DFT results

Ga$_{2}$TiV$_{3}$ (space group No. 12) by r2SCAN => plasma frequency 1.51 eV, rms Fermi velocity 1.59 ×10⁵ m/s, resistivity times mean free path 36.9 ×10⁻¹⁶ Ω m², lowest plasma frequency 1.29 eV, highest plasma frequency 1.68 eV, resistivity times mean free path along best axis 31.7 ×10⁻¹⁶ Ω m²
Al$_{3}$CuTi$_{2}$ (space group No. 166) by r2SCAN => electrons per atom (filled shells, Ti 3d) 2.9, band centre from the Fermi level (filled shells, Ti 3d) -1.38 eV, electrons per atom (filled shells, Cu 3d) 9.7, band centre from the Fermi level (filled shells, Cu 3d) -3.91 eV, electrons per atom (filled shells, Al 3p) 2.6, band centre from the Fermi level (filled shells, Al 3p) -3.54 eV
Cu$_{5}$GaY$_{6}$ (space group No. 65) by r2SCAN => interband ε2 (0.5 eV) 79, interband ε2 (0.75 eV) 52, interband ε2 (1 eV) 31, interband ε2 (1.25 eV) 16, interband ε2 (1.5 eV) 11, interband ε2 (2 eV) 9.2
FrNbTe$_{3}$ (space group No. 186) by r2SCAN+rVV10 => mean Bader basin volume (Fr) 41.1 Å³, mean Bader basin volume (Nb) 15.2 Å³, mean Bader basin volume (Te) 42.2 Å³
Br$_{5}$CaCs$_{2}$Cu (space group No. 36) by r2SCAN+rVV10 shifted to the HSE06 gap => refractive index at 589 nm (along a) 1.79, refractive index at 589 nm (along b) 1.77, refractive index at 589 nm (along c) 1.76
Ba$_{3}$Bi$_{2}$O$_{9}$Y (space group No. 164) by r2SCAN => unscreened plasma energy of free electrons 1.91 eV, least unscreened plasma energy over polarisations 0.83 eV, lowest plasmon 0.98 eV, interband onset 1.52 eV, width of clear window above plasmon 0.54 eV, sunlight absorbed by an opaque piece 81 %
CoPd$_{2}$Ti$_{3}$ (space group No. 123) by r2SCAN => nearest neighbours (Ti–Co) 2.57 Å, nearest neighbours (Ti–Pd) 2.70 Å
AgInSr (space group No. 62) by r2SCAN => mean Bader basin volume (Sr) 20.9 Å³, mean Bader basin volume (Ag) 29.8 Å³, mean Bader basin volume (In) 30.7 Å³